When Ca₂Rh₃Zn (R3̄m, no. 166) (+1% [0001] uniaxial strain) is calculated with r²SCAN, the density of states within about 0.2 eV of the Fermi energy is 0.810 states/eV per atom, the energy difference ΔE with respect to the unstrained lattice is 0.891 meV per atom and the σ (uniaxial, tension positive) is 1.552 GPa.
When Y₂IrPd₃ (R3̄m, no. 166) is calculated with BEEF-vdW, the density of states within about 0.2 eV of the Fermi energy is 0.742 states/eV per atom.
When AgIn₂LaBi₂ (P3̄m1, no. 164) is calculated with WC, the density of states within about 0.2 eV of the Fermi energy is 0.574 states/eV per atom.
When BaIrIn₂ (Cmcm, no. 63) (under biaxial strain of -1% in the (001) plane) is calculated with PBEsol, the density of states within about 0.2 eV of the Fermi energy is 0.454 states/eV per atom, the energy difference ΔE with respect to the unstrained lattice is 0.973 meV per atom and the average in-plane stress (σ_xx + σ_yy)/2 (tensile > 0) is -0.512 GPa.